| Crystal | Space group | System | Functional | Remark | Result |
|---|---|---|---|---|---|
| ZrBrCl | - | neutral Br-on-Cl antisite in a sheet, 36-atom cell | DFT (PBEsol) | - | theoretical width of the largest electronic gap close to EF 0.925 eV; theoretical HOMO-LUMO gap 0.925 eV |
| Ta2Mo3 | I4/mmm, tetragonal | Re at the Mo position (14-fold site), site fraction 1/15 | r2SCAN meta-GGA | - | lattice constant a 3.195 Å; c lattice constant 16.07 Å; average distance from the dopant site to its 14 nearest neighbors 2.945 Å; ΔV_atom/V_atom -0.235 % |
| ordered In2Se0.5S0.5 | Pm, monoclinic | - | DFT (PBEsol) | - | mass per unit volume 6.332 g/cc; average nearest-neighbor distance 2.803 Å; average distance from Se to its 6 nearest neighbors 2.880 Å; average distance from S to its 6 nearest neighbors 2.845 Å |
| Rh5AgIn4 | P4/mmm, tetragonal | - | optB88-vdW | doubtful: it includes the strain energy of another functional's geometry | heat of formation -0.17 eV atom⁻¹ |
| Mg2CdHgTe4 | P3m1, trigonal | - | r2SCAN meta-GGA | - | lattice constant a 4.611 Å; c lattice constant 15.04 Å |
| NbCo4Cu | F-43m, cubic | neutral Cu-site vacancy, 24-atom host supercell | r2SCAN+rVV10 | doubtful | total spin magnetic moment of the cell 21.62 μB |
| In2GaBAs4 | Pmm2 | S substituting for As (next to 2 B), 1 in 16 | HSE06 hybrid DFT | doubtful: the moment doesn't fit the electron count, so bands are partly filled on this k-mesh | theoretical width of the largest electronic gap close to EF 0.395 eV; theoretical HOMO-LUMO gap 0.000 eV; total spin magnetic moment of the cell 0.505 μB; max. atomic spin moment ms 0.215 μB |
| Zr6RuTe2 | P31m, trigonal | - | HSE06 hybrid DFT | - | N(E) within ~0.4 eV of EF 0.542 states/eV per atom |